{"formula": "K2TaNbO6", "sg": "Fm-3m", "xc": "DFT-PBE", "average high-frequency dielectric constant": 5.966, "isotropically averaged refractive index n(λ → ∞)": 2.443, "signed birefringence (n_ε − n_ω)": 0.000, "lab value": "KTa0.5Nb0.5O3 (alloy): refractive index = 2.275 (film, at 488 nm)"}
{"formula": "NiCu5", "sg": "P4/mmm", "case": "(110) surface, 3.6 Å film", "xc": "DFT-PBE", "vacuum work function [eV]": 4.8}
{"formula": "MnBi", "sg": "P63/mmc", "case": "(11-20) surface, 4.2 Å film", "xc": "DFT (LDA)", "magnetic moment per atom [μ_B/atom]": 1.5}
{"formula": "ordered AlAs0.5Sb0.5(11-20) slab", "sg": "R3m", "case": "10.6 Å film", "xc": "DFT-PBE", "mean NN distance [Å]": 2.522, "film thickness (nucleus to nucleus) [Å]": 9.312, "minimum distance between any two atoms [Å]": 2.446}
{"formula": "CoNiSi2", "case": "(010)-oriented film, about 12 Å thick (on the ordered crystal's own axes), with Ir for the outermost Co", "xc": "DFT-PBE", "electronic DOS in a window of about ±0.2 eV centered on the Fermi energy [states/eV per atom]": 0.438}
{"formula": "CaCu5", "sg": "P6/mmm", "xc": "revPBE", "mean atomic volume [Å³ per atom]": 16}
{"formula": "Zn7Ag", "sg": "P-6m2", "xc": "PET-OMAD-S (machine-learned potential)", "remark": "doubtful: the cell and its end members may not have kept one structure", "mixing energy relative to Zn and Ag in the P63/mmc structure [meV atom⁻¹]": -47.59}
{"formula": "W3MoS4Te4", "sg": "Pm", "case": "Br substitutional on S (site 2 of 4), 1 in 8", "xc": "PBE+D3(BJ)", "energy of substitution [eV]": 1.0}